1. ordered SnGe1.5Si0.5N4 (space group Imm2), neutral vacant tin site, supercell size: 28 atoms, reference: pure elements: BEEF-vdW (remark: doubtful: it includes the strain energy of another functional's geometry) ΔEf 5.30 eV
2. TiV3In2C2 (space group P3m1), neutral indium-on-titanium antisite, supercell size: 32 atoms, reference: pure elements: HSE06 (remark: doubtful: it includes the strain energy of another functional's geometry) ΔEf 3.95 eV
3. Ga4Al4N7P (space group Cm), neutral vacant nitrogen site (site 4 of 7), supercell size: 32 atoms, reference: pure elements: r2SCAN ΔEf 4.02 eV
4. Ba2Rh3PdSb4 (space group P-4m2), neutral antimony-on-rhodium antisite (5-fold site), supercell size: 30 atoms, reference: pure elements: PET-MAD-S 1.6 (machine-learned potential) ΔEf 1.47 eV